Formula, Case, Theory, Remark, "lg(r_net / s⁻¹) per site, competing pathways excluded, T = 150 °C", "lg(r_net / s⁻¹) per site, competing pathways excluded, T = 250 °C", "lg(r_net / s⁻¹) per site, competing pathways excluded, T = 350 °C"
a-SiO2 (4.1 OH/nm²), "reaction O-H* + HfCl4 → O-HfCl3* + HCl at a full inhibitor layer of tris(dimethylamino)(methyl)silane (bound by SiMe(NMe2)3 + H* → SiC5H15N2* + C2H7N; 1.4 per nm²), 1.45 nm² cell, gas at 10 Pa", transition-state theory on r2SCAN+rVV10, not checked against measurements; one patch of a glass that a learned potential made; the slab has a lower form; with estimated vibrations, 0.3, 0.3, 0.3